[r2SCAN+U+rVV10] Cr(SO4)2Cl (C2/m): dNN(S–O) = 1.43 Å, dNN(Cr–O) = 1.92 Å, dNN(Cl–O) = 2.87 Å
[r²SCAN] Ga4RhCa (Pmma, orthorhombic): Ca 3d projected DOS at the Fermi level (states/eV per Ca atom) = 0.17, Rh 4d projected DOS at the Fermi level (states/eV per Rh atom) = 0.20, Ga 4s projected DOS at the Fermi level (states/eV per Ga atom) = 0.023, Ga 4p projected DOS at the Fermi level (states/eV per Ga atom) = 0.19
[r²SCAN] Cu3CaRb2F12 (C2/m, monoclinic): plasma frequency = 1.26 eV, Fermi-surface rms average of vF = 1.84 ×10⁵ m/s, ρ·λ = 75.1 ×10⁻¹⁶ Ω m², minimum plasma frequency = 0.04 eV, largest intraband plasma frequency = 2.01 eV, product of resistivity and electron mean free path along the most favourable axis = 36.4 ×10⁻¹⁶ Ω m²
[r²SCAN] CuCo2Hf (P4/mmm, tetragonal): real part of the dielectric constant at a wavelength of 633 nm = 12, ε″(633 nm) = 41
[r²SCAN] La2Pd3InSn4 (P-4m2): number of 5d electrons per lanthanum atom in filled states = 2.1, occupied La 5d band center relative to the Fermi level = -2.27 eV, number of 4f electrons per lanthanum atom in filled states = 0.2, occupied La 4f band center relative to the Fermi level = -1.55 eV, number of 4d electrons per palladium atom in filled states = 9.3, occupied Pd 4d band center relative to the Fermi level = -3.38 eV
[r²SCAN] Ca3ScAg4 (P4/mmm): hyperbolic window width = 0.00 eV, ⟨ε2^inter⟩ (800–2500 nm) = 16
[r2SCAN+rVV10] RbLiCaBr4 (P21/m): average Bader charge of Rb = 0.86 e, average Bader charge of Li = 0.88 e, average Bader charge of Ca = 1.59 e, average Bader charge of Br = -0.83 e
[r²SCAN] Cr3PdS6 (R-3, rhombohedral): number of 4d electrons per palladium atom in filled states = 8.7, occupied Pd 4d band center relative to the Fermi level = -3.74 eV, number of 3d electrons per chromium atom in filled states = 4.8, occupied Cr 3d band center relative to the Fermi level = -2.47 eV, number of 3p electrons per sulfur atom in filled states = 4.6, occupied S 3p band center relative to the Fermi level = -3.44 eV
[r²SCAN] PtRhV2 (Cmmm, orthorhombic): volume = 13.8 Å3/atom
[r²SCAN] Sn9Mg2Sr3 (Immm, orthorhombic): hyperbolic window width = 0.00 eV, ⟨ε2^inter⟩ (800–2500 nm) = 45
[r²SCAN] TaIr2Zn (I4/mmm): enthalpy of formation = -0.64 eV/atom
[r2SCAN+U shifted to the HSE06 gap] PbCdNiO4 (Imma): calculated excess of the optical onset over the energy gap = 1.09 eV, direct absorption onset at α = 10 μm⁻¹ = 2.92 eV, α_dir(589 nm) = 0.30 per μm, photovoltaic efficiency limit of a 0.5 μm film from direct optical transitions = 10.5 %
[HSE] NiCu3Se4 (I-42m, tetragonal): calculated E_gap = 0.00 eV
[r2SCAN+rVV10] Sn5Ti3S12 (Pm, monoclinic): C44 = 18.6 GPa, C55 = 24.5 GPa, C66 = 28.5 GPa, C15 = -1.1 GPa, C25 = -1.1 GPa, C35 = 0.8 GPa
[r2SCAN+rVV10] Fr4BrCl3 (Cmmm, orthorhombic): EFG tensor eigenvalue Vzz for Br = 0.23 ×10²¹ V/m², asymmetry parameter of the electric field gradient at Br = 0.73, Br quadrupolar coupling magnitude = 1.75 MHz, highest ν_NQR(Br) = 0.953 MHz
[r²SCAN] Mn3Pd3Au2 (Pmmm): on-site magnetic moment m_Au = 0.05 Bohr magnetons